Simulation summary

1. CsSbF4 (C2), (100) surface, 15.1 Å film: HSE06 hybrid DFT γ_surf 0.09 J/m2
2. Al2AgSrSi (#44), (100) facet, 4.2 Å film: DFT (PBEsol) γ_surf 1.06 J/m2
3. MgHg2SSe2 (Cmc21), (010) surface, 3.6 Å film: DFT (PBEsol) γ_surf 0.25 J/m2
4. LiNa2PSe4 (#82), (100) facet, 7.1 Å film: HSE06 hybrid DFT γ_surf 0.17 J/m2
5. Hf2ZrC2N (P3m1), (11-20) surface, 4.9 Å film: DFT-LDA (remark: doubtful: it includes the strain energy of another functional's geometry) γ_surf 4.01 J/m2
6. AuSrP (#187), (11-20) facet, 6.4 Å film: HSE06 hybrid DFT (remark: doubtful: it includes the strain energy of another functional's geometry) γ_surf 0.82 J/m2
7. Ga2HgPo4 (#121), (101) facet, 16.5 Å film: PET-MAD-S 1.6 (machine-learned potential) γ_surf 0.35 J/m2
8. Cu3La2Ca (#123), (110) facet, 10.0 Å film: r2SCAN meta-GGA γ_surf 0.76 J/m2
9. Rh3Ti2Y (#123), (110) facet, 8.7 Å film: r2SCAN meta-GGA γ_surf 1.61 J/m2
10. D1a Ni4W, (101) facet, 11.9 Å film: SevenNet-l3i5 (machine-learned potential) γ_surf 2.67 J/m2
11. Sn2Se3 (R-3c), (0001) surface, 9.7 Å film: PET-MAD-S 1.6 (machine-learned potential) γ_surf 0.10 J/m2
12. NaGeP (#186), (11-20) facet, 5.4 Å film: DFT (PBEsol) γ_surf 0.54 J/m2
13. NaCl-type RaO, (110) facet, 4.0 Å film: DFT (PBEsol) γ_surf 0.42 J/m2
14. MnBaP2Se8 (#147), (10-10) facet, 10.5 Å film: r²SCAN+rVV10 (remark: doubtful: it includes the strain energy of another functional's geometry) γ_surf 0.26 J/m2
15. Ba2MgSO6 (Fm-3m), (110) surface, 5.5 Å film: optB88-vdW (remark: doubtful: it includes the strain energy of another functional's geometry) γ_surf 1.42 J/m2
16. TaCaGe (#129), (101) facet, 3.6 Å film: AM05 (remark: doubtful: it includes the strain energy of another functional's geometry) γ_surf 1.81 J/m2
17. ordered In0.5Ga0.5O (#166), (11-20) facet, 9.0 Å film: DFT (PBEsol) γ_surf 1.25 J/m2
18. Ni3Co8Fe (#162), (10-10) facet, 7.4 Å film: optB88-vdW (remark: doubtful: it includes the strain energy of another functional's geometry) γ_surf 2.97 J/m2
19. Y2PtIn (P4/mmm), (110) surface, 12.5 Å film: HSE06 hybrid DFT (remark: doubtful: it includes the strain energy of another functional's geometry) γ_surf 0.98 J/m2
20. InBiS3 (#62), (001) facet, 6.5 Å film: HSE06 hybrid DFT γ_surf 0.08 J/m2
21. TiZrTe3 (#11), (010) facet, 3.8 Å film: r²SCAN+D3(BJ)-ATM γ_surf 0.60 J/m2
22. AgLaOSe (#129), (100) facet, 10.2 Å film: DFT (PBEsol) γ_surf 0.89 J/m2
23. ordered Mg0.5Cd0.25Hg0.25Te (#156), (11-20) facet, 11.4 Å film: r²SCAN+D3(BJ)+SOC (remark: doubtful: it includes the strain energy of another functional's geometry) γ_surf 0.36 J/m2
24. CrB-type TiB, (100) facet, 4.9 Å film: HSEsol (remark: doubtful: it includes the strain energy of another functional's geometry) γ_surf 3.79 J/m2
25. HgCdMgTe3 (#8), (010) facet, 6.9 Å film: r2SCAN meta-GGA γ_surf 0.28 J/m2
26. NbRhPtCu (I-4m2), (100) surface, 7.8 Å film: PET-MAD-S 1.6 (machine-learned potential) γ_surf 2.52 J/m2
27. ZrHf2N (#65), (100) facet, 7.2 Å film: DFT (PBEsol) γ_surf 1.97 J/m2
28. Ni6CoFe3 (#11), (010) facet, 4.0 Å film: r2SCAN meta-GGA γ_surf 2.17 J/m2
29. K2CN2 (C2/m), (100) surface, 10.9 Å film: r²SCAN+D3(BJ) γ_surf 0.65 J/m2
30. AuNaC2 (#123), (110) facet, 5.3 Å film: HSE06 hybrid DFT γ_surf 0.15 J/m2
31. Cu2LaF6 (#12), (110) facet, 7.4 Å film: r²SCAN+D4 γ_surf 0.41 J/m2
32. AuAsO4 (#82), (100) facet, 12.1 Å film: DFT (PBEsol) γ_surf 0.32 J/m2